{"formula": "chalcopyrite lithium aluminum telluride", "xc": "DFT-r2SCAN", "B0 [GPa]": 30}
{"formula": "rhombohedral PdTe3", "sg": "R-3m", "xc": "r2SCAN+rVV10", "B0 [GPa]": 75}
{"formula": "L12 titanium trialuminide", "sg": "Pm-3m", "xc": "DFT-PBEsol", "B0 [GPa]": 112, "experiment": "TiAl3 (tI8, I4/mmm): bulk modulus = 105.6 GPa (polycrystal, average of single-crystal constants)"}
{"formula": "tetragonal Y3Pd7Au2", "sg": "P4/mmm", "xc": "r2SCAN+rVV10", "B0 [GPa]": 142}
{"formula": "monoclinic ferric titanate", "sg": "Cc", "xc": "r2SCAN+U", "B0 [GPa]": 202}
{"formula": "Bi2Hg3TaF12", "sg": "P-1", "xc": "r2SCAN+rVV10", "B0 [GPa]": 28}
{"formula": "W4PCl11", "sg": "C2/m", "xc": "r2SCAN+U+rVV10", "B0 [GPa]": 17}
{"formula": "tetragonal KNaTaWO6", "sg": "P4bm", "xc": "DFT-r2SCAN", "B0 [GPa]": 190}
{"formula": "tetragonal Pd7Zn3", "sg": "P4/mmm", "xc": "DFT (LDA)", "B0 [GPa]": 203}
{"formula": "Sc2MoC3", "sg": "P-3m1", "xc": "DFT-r2SCAN", "B0 [GPa]": 217}
{"formula": "trigonal Li5Cu2Ge2", "sg": "P-3m1", "xc": "DFT-r2SCAN", "B0 [GPa]": 45}
{"formula": "ZrW2N4", "sg": "Cc", "xc": "DFT-r2SCAN", "B0 [GPa]": 275}